DFT results

G0W0 with spin-orbit coupling predicts that CaGe3Se4 (space group Pm) has a calculated band gap of 0.98 eV.
HSE06+D3 gives GaTmS$_3$ (space group P2$_1$/m) (remark: 4f levels left out) a calculated band gap of 2.84 eV.